Σ19 (331)[1-10] symmetric tilt grain boundary in bcc Ta | DFT (r2SCAN) (remark: may depend on the cell's size) | shortest Ta-Ta distance: 2.62 Å